First-principles data

DFT-LDA gives AlIn2NP2 (Pm, #6) (remark: doubtful: it includes the strain energy of another functional's geometry) a ΔE_mix vs. Pm In3NP2 and Pm Al3NP2 of 23.41 meV/atom.